## BaIrIn2 [Cmcm], (001)-oriented surface, film 4.0 angstroms in thickness
HSE03+SOC results
remark: doubtful: it includes the strain energy of another functional's geometry
surface formation energy: 0.82 J m⁻²